First-principles data

Task: estimate the HSE06 ΔSCF on r2SCAN+rVV10 geometries result for a C atom (in C4H13N2Si; bonded to 3 H and N; C-N 1.45 Å; one of 2 alike) of reacted SiH(NMe2)3 (split into C4H13N2Si (on Ga and N) and C2H6N (on Ga)) on bare GaN (10-10) substrate (adsorbed at a surface density of 1.01 × 10¹⁴ per cm²) (remark: its lab check passed, but had no case like this; other products may be lower).
Answer: EB(C 1s) (adsorbate-free surface E_vac = 0, calibrated to one experimental line) 290.69 eV

Q: What does hybrid DFT (HSE06) give for the Si-for-C substitution in the near-interface region of the SiO2/4H-SiC(1-100) stack (distance to interface 2: 2.1 Å, within 4H-SiC, site coordination: 4 Si) (remark: one site in one model; a metastable level; this method missed its lab check)?
A: The (+1/0) charge transition level above the VBM of 4H-SiC is 0.35 eV, the +1/0 transition level below the CBM of 4H-SiC is 2.79 eV, the +1/0 CTL referenced to the VBM of amorphous SiO2 is 2.84 eV and the energy from the +1/0 transition level up to the amorphous SiO2 CBM is 4.63 eV.

Task: estimate the PBEsol on HSE06 geometries result for substitutional Na on the Al site in α-Al2O3 (charge -1, spin 1/2, about C1 symmetry, nucleus: Na with 6 O at 2.04 to 2.25 Å, part of the defect, 2.1 Å from the atom with the most spin).
Answer: e²qQ/h for ²³Na 4.61 MHz and local spin population from Voronoi analysis 0.011 electrons

Q: What does hybrid DFT (HSE06) give for S on P's site in zinc-blende GaP [F-43m] (in its lowest form at each charge) (remark: not checked against measurements)?
A: The charge-state +1 relaxation volume, Fermi level pinned to the valence band edge is 2.1 Å^3, the relaxation volume of the defect with charge +1, electron chemical potential at the CBM is -1.1 Å^3, the gradient of formation energy against tensile biaxial strain, (001) plane, charge +1, p-type limit (EF at VBM) is -13 meV/% and the formation energy strain slope, uniaxial tension ∥ [110], q = +1, EF − E_VBM = 0 is -7 meV/%.

Q: What does r2SCAN+rVV10 give for HfCp(NMe2)3 adsorbed on Ge(100)-(2×1), with one OH and one H on each dimer, and every OH on the same side of the row (coverage 0.78 per nm², reacted: HfC11H24N3 (with H from the surface, on O)) (remark: not checked against measurements; other products may be lower)?
A: The reaction energy for chemisorption from the gas, with reaction at the surface (negative = exothermic) is -2.31 eV.

Task: estimate the RPBE//rev-vdW-DF2 result for the reaction N2O* → N2* + O* on Ir(111) precovered with 2.9 CH2CHCH2 per nm² (1.03 nm² cell).
Answer: reverse activation energy relative to the separately adsorbed products 1.96 eV, transition-state energy relative to the gas-phase reactant 0.31 eV and coverage-induced shift of the transition-state energy from its clean-surface value, both relative to the gas phase 0.01 eV

Q: What does hybrid DFT (HSE06) give for Cu on Si's site near the interface of pseudomorphic Si0.75Ge0.25 on Si(001) (2.0 Å into the Si from interface 1, at a site bonded to 4 Si) (remark: one site in one model; one charge is only metastable)?
A: The optical (vertical) defect level for charge -3 → -2, referenced to the valence band edge of Si0.75Ge0.25 is 0.95 eV, the relaxation energy after the vertical transition from charge -3 to -2 is 0.13 eV and the mass-weighted atomic displacement on charge capture or emission, ΔQ (-2/-3) is 2.0 amu^½ Å.

Task: estimate the binary-encounter-Bethe (BEB) theory on G0W0 levels//ωB97X-D3(BJ) result for gaseous Al(iPr)2 (name: diisopropylaluminium) (remark: not checked against measurements).
Answer: total electron-impact ionization cross section at 50 eV 21.6 Å², total electron-impact ionization cross section at 70 eV 22.2 Å², total electron-impact ionization cross section at 100 eV 21.1 Å², total electron-impact ionization cross section at 200 eV 16.2 Å², total electron-impact ionization cross section at 500 eV 9.25 Å² and total electron-impact ionization cross section at 1000 eV 5.55 Å²

Task: estimate the DD-PBE0 on HSE06 geometries result for substitutional Ni on the Si site in 3C-SiC (3C polytype, charge +1, spin 1/2, about C3v symmetry, nucleus: Si with 4 C at 1.87 to 1.89 Å, 3.13 Å from the atom with the most spin, mean of 3 alike) (remark: the isotropic part lacks core polarization).
Answer: ²⁹Si a_iso -11.6 MHz and ²⁹Si dipolar hyperfine coupling T (A∥ = a_iso + 2T) -2.08 MHz

Task: estimate the hybrid DFT (HSE06) result for polar orthorhombic (Pca21) Hf0.5Zr0.5O2 with La on 12.5% of the cation sites and F on 6.25% of the anion sites (stress-free, one quasi-random Hf14Zr14La4O60F4 cell) (remark: not checked against measurements).
Answer: calculated band gap Eg (counting any defect levels) 5.65 eV

Q: What does RPBE on rescaled r2SCAN geometries give for (0001) cleavage through a layer of substitutional Pb on Ru sites in hexagonal Ru [P63/mmc] (1 Pb per 4 primitive in-plane unit cells (planar density 3.95 × 10¹⁴ cm⁻²), electrically neutral cell, fracture plane between layers initially 2.13 Å apart) (remark: the same calculation in r2SCAN missed its lab check; may be of another magnetic state)?
A: The segregation energy per Pb atom from the bulk to the relaxed fracture surface (negative for an embrittler) is -3.44 eV and the relative change in relaxed work of separation with respect to the pure crystal is -43.7 %.

Task: estimate the DFT (r2SCAN) result for migration of the Bi interstitial in hexagonal Ta5N6 [P63/mcm].
Answer: q_Bader(Bi) at the transition state 1.51 e, Bi magnetic moment at the saddle point 0 μB, relaxation volume ΔV_rel at the transition state 25.1 Å^3 and nearest bismuth-nitrogen distance at the transition state 2.10 angstrom